Computed values

We ran PBEsol+SOC on NiSn₂U₂Zn in P6̄m2 (+1% biaxial strain in the (0001) plane) and found that its net magnetic moment is 0.75 μB per atom.
We ran LDA+SOC on Co₂Ni₇ in P3̄1m and found that its net magnetic moment is 0.82 μB per atom.
We ran SCAN+rVV10 on BaO₆RhTa in P312 and found that its net magnetic moment is 0.22 μB per atom.
We ran r2SCAN+SOC on AgAl₂FeRh₄ in P4/mmm and found that its net magnetic moment is 0.60 μB per atom.